| crystal | space group | functional | calculated band gap Eg [eV] |
|---|---|---|---|
| La3Ni4Al7 | C2/m | r²SCAN | 0.00 |